## HfGeSi2O8 (P3)
MACE-MPA-0 (machine-learned potential) results
ΔHf: -2.77 eV per atom

## AsSe (#14), -1% axial strain in the [010] direction
rev-vdW-DF2 results
electron effective mass: 0.54 m_0

## PtNO2F6 (Cmmm)
r2SCAN+D3(BJ) results
longest center-to-vertex distance in the F coordination polyhedron: 1.911 Å

## ordered Cd0.25Zn0.75O (#8)
DFT-r2SCAN results
atomic volume: 12.9 A^3/atom

## Cd2Sn4Se5Te (P3m1)
DFT-HSE06 results
remark: doubtful
computed smallest direct gap: 0.307 eV

## Al4Ge4Te3S (#6), same cell size and shape as Ga4Ge4Te3S
rev-vdW-DF2 results
electron effective mass: 0.11 m_0

## MgB4 (#62), (001) biaxial strain, ε∥ = +3.6%, ε⊥ = 0
r2SCANh results
computed smallest direct gap: 1.008 eV

## Mg2SbN3 (#15)
DFT-r2SCAN results
computed smallest direct gap: 1.866 eV

## BaGd2Se3 (#12)
MACE-MPA-0 (machine-learned potential) results
bulk modulus K: 58 GPa

## MnCoNi6 (#25), -0.75% axial strain in the [001] direction
MEAM (force field) results
atomic volume: 11.1 A^3/atom

## MnRu3 (#59), -2.4% (001) biaxial strain
DFT-r2SCAN results
a-axis length: 4.083 Å
unit cell dimension b: 5.192 Å
length of lattice vector c: 4.698 Å
density: 11.94 g/cm³
average nearest-neighbour interatomic distance: 2.529 Å
minimum first-shell distance around Mn: 2.519 Å

## C22H24Te4 (#2)
DD-r2SCANH results
computed smallest direct gap: 2.538 eV